crystal  space group  case  functional  energy cost of the most favourable interchange of one bismuth atom and one gallium atom [eV]
Ca5Ga2Bi6  Pbam  elements: Bi and Ga  r2SCAN+rVV10  0.99